First-principles data

Measurements on O2Zr (amorphous) find a mean surface energy of 0.5 J/m² (surface in air, drop solution calorimetry).
Q: What does SCAN give for the (001) facet of anatase-type O₂Zr (space group I4₁/amd) (8.0 Å thin film) (remark: doubtful: it includes the strain energy of another functional's geometry)?
A: The γ_surf is 1.30 J m⁻².

Q: What does DFT (LDA) give for the (010) facet of orthorhombic MnNiP (space group Pnma) (6.9 Å thin film)?
A: The magnetization M is 0.71 μB per atom.

Task: estimate the DFT-PBEsol result for the (010) facet of Sr2PbO4-type Cd₂O₄Sn (10.0 Å thin film).
Answer: calculated smallest direct gap 0.704 eV

Task: estimate the DFT-PBE result for the (110) facet of diamond cubic Si (space group Fd-3m) (3.8 Å layer with hydrogen surface passivation) (remark: doubtful: it includes the strain energy of another functional's geometry).
Answer: surface energy γ relative to the bulk crystal and gas-phase H₂ 0.133 J m⁻²